Simulation summary

* Pd<sub>2</sub>In<sub>3</sub> (P-3m1, trigonal): optB88-vdW lowest zone-center optical phonon frequency (negative if imaginary) 77.95 1/cm
* LaIrPt (P-6m2): GAM lowest zone-center optical phonon frequency (negative if imaginary) 78.48 1/cm